DFT results

formula & space group & case & method & remark & result \\
\hline
interstitial H in the Al$_{2}$O$_{3}$/Si(001) interface region & - & 7.9 Å deep on the Si side of interface 2, lower Si(001)/Al$_{2}$O$_{3}$, 2 Si bonds at q = +1, 1 Si bonds at q = -1 & DFT (r2SCAN) & one site in one model; its depth differs with its charge; the same calculation in HSE06 missed its lab check & effective correlation energy U (charge 0) -0.03 eV \\
Si$_{2}$N$_{2}$O on (001) silicon & - & O atom (bonded to 2 Si at 1.58 to 1.61 Å with an angle of 147°; 3.0 Å from the defect's centre; 2.6 Å into the amorphous Si2N2O from the interface) at a Si dangling bond (backed by two N and one O) with added F (charge 0; 3.2 Å into the amorphous Si2N2O from the interface) in a stack & hybrid DFT (HSE06) & one small model of the interface & intrinsic-atomic-orbital (IAO) charge of O (ground state) -0.89 e \\
Al(CH$_{3}$)$_{2}$Cl coadsorbed with a pre-existing Cp adlayer (3.7 per nm²) on Al/Ni-terminated NiAl(110) & - & slab area 1.64 × 10⁻¹⁴ cm² per cell & r²SCAN+rVV10//rev-vdW-DF2 & the same calculation in rev-vdW-DF2 missed its lab check on clean surfaces; the clean surface's cell may differ in width; it binds differently on the clean surface & change in adsorption energy from the clean surface (positive if weaker) 0.48 eV \\
β-ZrF$_{4}$(100) with one added ZrF$_{4}$ unit & - & added Zr atom (originally bonded to 6 F) carrying 1 CH3CN, periodic surface cell, 1.54 nm² in area & r²SCAN+rVV10 & - & Bader charge of the Zr atom 2.84 e; total Bader charge of the ligands 0.11 e; outward displacement of the Zr atom 0.39 Å; length of the Zr atom's shortest bond to the surface 2.07 Å; number of the Zr atom's remaining bonds to the surface 3 \\
Q³ α-cristobalite SiO$_{2}$(101) surface (4.9 SiOH nm⁻²) & - & band of the symmetric C-H stretch of CH3 bonded to Al (2 modes per cell) at the reacting site after the step O-SiMe3* + AlMe3 → O-AlMe2* + SiMe4 (earlier: SiMe3(NMe2) binds at O-H and loses NMe2 as HNMe2), computational cell 1.6 nm² in area & r²SCAN+rVV10 & such values missed their lab check in r2SCAN+rVV10; the product may have lower forms & harmonic wavenumber (intensity-weighted mean) 2979 cm-1; anharmonic wavenumber (Morse estimate) 2851 cm-1; harmonic wavenumber with D in place of H 2143 cm-1 \\
(01$\bar{1}$2) surface of α-AlF$_{3}$ at its hexacoordinate site & - & top Al atom (originally bonded to 6 F) carrying 3 OiPr (the surface has 3 F fewer), periodic surface cell, 1.92 nm² in area & r²SCAN+rVV10 & a state may be metastable & Bader charge of the Al atom 2.63 e; total Bader charge of the ligands -2.44 e; outward displacement of the Al atom 0.32 Å; length of the Al atom's shortest bond to the surface 1.92 Å; number of the Al atom's remaining bonds to the surface 3 \\
trigonal Ni$_{2}$Al$_{3}$ & #164 & D5₁₃ structure, uniaxial tension along [0001], all other stress components relaxed & DFT (r2SCAN) & this method missed its lab check & ideal tensile strength (first peak of the true stress) 24.5 GPa; ratio of the ideal strength to the Young's modulus 0.082 \\
N vacancy plus H close to the interface between SiO$_{2}$ and a polar face of GaN & - & 1.3 Å into the GaN from its (0001) gallium-face interface with SiO$_{2}$ (interface 1) & HISS & one site in one model; the defect moves or rebonds away from this site; includes a wider rearrangement of the stack; an unsure charge correction; its depth differs with its charge; not checked against measurements & binding energy (positive if bound) relative to a free H atom (charge +2 before and after) 2.89 eV; binding energy (positive if bound) relative to a free H atom (Fermi level at mid-gap of GaN) 2.20 eV \\
4H-carborundum & - & complex formed by a C-site vacancy and vanadium substituting for Si, on the hexagonal C and hexagonal Si sites, magnetic moment 1 μB in the +2 charge state and 2 μB in the +1 state, metastable configuration at charge +2 & DD-r²SCAN & such values missed their lab check & vertical emission energy if radiative (electron capture at charge +2) 2.94 eV; vertical photoionization energy (hole release from charge +2) 0.57 eV \\
HfC & Fm-3m & Ru on C's site & DFT (r2SCAN) & - & Bader charge of Ru -1.43 e; magnetic moment of Ru 0 μB; relaxation volume 15.1 Å³; shortest Ru-Hf distance 2.37 Å; shortest Ru-C distance 2.87 Å \\
bulk bcc Mo without defects & - & uniaxial tension normal to (332) at 0 K, lateral lattice fixed, no shear, minimal cell (slip suppressed) & DFT (r2SCAN) & not checked against measurements & ideal tensile strength (the highest normal stress) 45.8 GPa \\
adatom-bearing Ni(111) & - & reaction Ni* + Htfac(g) → Ni(tfac)(g) + 0.5 H2(g) (tfac = trifluoroacetylacetonate) at the added Ni atom (originally bonded to 3 Ni), periodic surface cell, 1.30 nm² in area & r²SCAN+rVV10 & not checked against measurements & overall reaction energy per atom removed 1.20 eV \\
Rh(EtCp)(chd) adsorbed on Rh(211) precovered with 11.2 H per nm² & - & 1.78 nm² cell, chd: 1,3-cyclohexadiene & rev-vdW-DF2 & - & shortest bond from adsorbate Rh to surface Rh 2.70 Å; shortest bond from adsorbate C to surface Rh 2.13 Å; longest C-C bond length within the adsorbate 1.53 Å; longest Rh-C bond length within the adsorbate 2.30 Å \\
bromine at the coincidence-lattice interface between the (001) faces of Mo and TiN & - & solute coverage 1 atom per 0.79 nm², 8:9 coincidence cell, 45° rotation, TiN strained -0.7% and -0.7% & DFT (r2SCAN) & this method missed its lab check; an idealized interface, with no sites tried inside the TiN & Rice-Wang change in the work of separation per solute atom (negative if embrittling) (solute on the TiN fracture surface) -2.96 eV; change in the work of separation per area (solute on the TiN fracture surface) -0.60 J/m² \\
zircon-type hafnium(IV) silicate & - & complex formed by a Si-on-Hf antisite and a Si-on-Hf antisite, charge +1, spin 1/2, about C1 symmetry, nucleus: Si with 4 O at 1.60 to 1.71 Å, part of the defect, 7.07 Å from the atom with the most spin & PBEsol on HSE06 geometries & the isotropic part lacks core polarization & isotropic ²⁹Si hyperfine coupling a 0.03 MHz; axial ²⁹Si hyperfine coupling b (A∥ = a + 2b) -0.04 MHz \\
GeS$_{2}$ glass & - & reaction Ge-S + H2 → Ge-H + H-S of one molecule with one Ge-S bond, minimum from a search over such bonds & rev-vdW-DF2 on r²SCAN+rVV10 geometries & the same calculation in r2SCAN+rVV10 missed its lab check on reaction energies; a learned potential made the glass; the attacked bond doesn't fully break & reaction energy (from the free gas and the empty glass, negative if favourable) -0.48 eV \\
bare hexagonal La2O3(0001) & - & recoil ejection of O from the surface, kick along the outward normal to the O atom, which has 3 O-La bonds to the surface and is outermost, 1.20 nm² cell at 0 K, one trajectory after a recoil of 10.56 eV & r²SCAN molecular dynamics & - & force pulling the O back (at 4.83 fs) 2.56 eV/Å; force pulling the O back (at 9.97 fs) 4.24 eV/Å; force pulling the O back (at 14.81 fs) 4.43 eV/Å; force pulling the O back (at 21.71 fs) 2.86 eV/Å; force pulling the O back (at 30.02 fs) 1.26 eV/Å; force pulling the O back (at 37.79 fs) 1.03 eV/Å \\
beta-Ga2O3 & C2/m & Bi on Ga's site, charge +1, spin 1/2, on the Ga site with 6 O at a mean 2.00 Å, about Cs symmetry, nucleus: O with 2 Ga at 1.86 to 1.97 Å and 1 Bi at 2.14 Å, 2.14 Å from the atom with the most spin, mean of 2 alike & hybrid DFT (HSE06) & - & net p spin on the atom (in its PAW sphere) 0.136 electrons \\
bare MgO(100) & - & band of the antisymmetric N-C stretch of CH3 bonded to N (one mode per cell) at the reacting site after the step SiMe3(NMe2) → SiMe3* + NMe2*, 1.4 nm² cell & rev-vdW-DF2 & the product may have lower forms & mean length of the stretching bonds 1.441 Å \\
bare AlN(10$\bar{1}$0) surface & - & reaction GeH4(g) → GeH3* + H* (dissociative adsorption; GeH3 goes to the Al atom and H to the N atom) at two top atoms that face each other across a trough (bare Al and bare N), slab model with a 1.23 nm² lateral cell & HSE06-D3(BJ)//r²SCAN+rVV10 & not checked against measurements & adsorption energy before reaction (negative if bound) -0.69 eV; reaction energy (from the separated reactants to the product) -2.17 eV \\
single Ag atom adsorbed at a close-packed step of Au(100) & - & - & RPBE & the same calculation in r2SCAN+rVV10 missed its lab check on barriers & hopping barrier on the upper terrace 0.417 eV; hopping barrier along the step's foot 0.265 eV; barrier for descending the step by a hop, from its upper edge 0.507 eV; Ehrlich-Schwoebel barrier by a hop (descent saddle less terrace saddle) 0.082 eV; barrier for descending the step by exchange, from its upper edge 0.447 eV; Ehrlich-Schwoebel barrier by exchange (descent saddle less terrace saddle) 0.022 eV \\
InP & F-43m & ordered alloy with Sn on 1 of 8 In sites, neutral In7SnP8 cell of symmetry F-43m & DFT (PBEsol) & - & mean lattice constant a (of the host's cell) 5.913 Å \\
bare m-HfO$_{2}$($\bar{1}$11) surface & - & C atom (in C3H9Si; bonded to 3 H and Si; one of 3 alike) of reacted SiMe3F (split into C3H9Si (on O) and F (on Hf)), θ = 0.76 nm⁻² & r²SCAN+rVV10 & other products may be lower & bond length C-H 1.09 Å; bond length C-Si 1.87 Å; height above the adsorbate-free surface's top heavy atom 1.9 Å \\
Si0.5Ge0.5(100)-(2×1), with one F on each dimer atom & - & etch step F2(g) → F (on a further Ge and a further Ge) + F (on the site's neighbour Ge), with the surface's Ge-Ge parted (the first reaction of F2 near the Si-Ge back bond of (*Ge)(*GeF)(*Si)SiF), near the site: one Ge that starts bonded to Si at 2.39, Ge at 2.44, Ge at 2.44 and Ge at 2.45 Å, 1.22 nm² cell & r²SCAN+rVV10 & its k-points omit Γ, so the gap may be too wide; one random arrangement of the alloy & highest occupied level of the slab (before the step, relative to vacuum) -7.05 eV; lowest unoccupied level of the slab (before the step, relative to vacuum) -5.64 eV \\
tetragonal niobium trialuminide (NbAl$_{3}$) & #139 & Mn substituting for Nb & DFT (r2SCAN) & not checked against measurements & solution energy (against bulk Mn and bulk Nb) 1.34 eV \\
cubic zinc telluride & - & zinc–tellurium divacancy, lowest-energy configuration for each charge state & DD-r²SCAN & not checked against measurements & lowest principal value of the elastic dipole (positive if it expands the crystal) (charge 0) -0.5 eV; middle principal value of the elastic dipole (positive if it expands the crystal) (charge 0) 1.9 eV; highest principal value of the elastic dipole (positive if it expands the crystal) (charge 0) 1.9 eV \\
InAs (space group F-43m) doped with 5.6×10²⁰ cm⁻³ Zr occupying 3.12% of the In sublattice & - & periodic array of neutral dopants, at the undoped r2SCAN+rVV10 lattice, site symmetry 222, no spin-orbit coupling & TASK on r²SCAN geometries & the same calculation in HSE06 missed its lab check; another form is close in energy, and other methods may prefer it; dopant states pin the Fermi level, so the carrier count is an estimate & calculated change in the band gap on doping (between the host-like band edges) 0.189 eV \\
amorphous Ga-Zn oxide (Ga:Zn = 1:1) & - & Zn atom (bonded to 5 O; 3.48 Å from the defect) at interstitial H (charge -1; as H on metal; nearest metals Zn at 1.6 Å, Ga at 1.8 Å, Zn at 2.4 Å, Ga at 3.0 Å and Zn at 3.1 Å) & DFT (r2SCAN) & such values missed their lab check; a learned potential made the glass; usually not the lowest form at this charge & quadrupole coupling C_Q of ⁶⁷Zn -20.6 MHz; field-gradient asymmetry η 0.80 \\
bare Ir(111) substrate & - & ordered monolayer of the alcohol C12H26O (R-OH → RO* + ½ H2, R = dodecyl), molecular coverage 5.24 nm⁻², 1 per periodic cell & rev-vdW-DF2 & this kind of calculation missed its lab check & monolayer thickness (from the uncoated surface's top atom to the molecules', not counting H) 17.0 Å \\
Ga3-coordinated S that takes the place of an N dangling-bond atom near the interface of Si$_{3}$N$_{4}$ deposited on polar-face GaN & - & 1.0 Å into the GaN from its (000$\bar{1}$) nitrogen-face interface with Si$_{3}$N$_{4}$ (interface 2) & hybrid DFT (HSE06) & one site in one model & net spin moment (charge state +2) 0.00 μB; length of the S atom's shortest bond, to N (charge state +2) 1.746 Å; intrinsic atomic orbital (IAO) charge of the S atom (charge state +2) 0.27 e \\
bare monoclinic ZrO2(-111) & - & reaction WF5* → WF4* + F* (further dissociation; following WF6 → WF5* + F*; the grafted W is bonded to two O of the surface), 1.33 nm² cell & ωB97M-V//r²SCAN+rVV10 & not checked against measurements & activation barrier 0.40 eV; reverse barrier 0.51 eV \\
cubic ordered Ga$_{0.75}$Al$_{0.25}$P & #215 & Mn substituting for Al, ordered alloy & r²SCAN with HSE06 band edges & this method missed its lab check & highest stable charge 1 e; lowest stable charge -1 e \\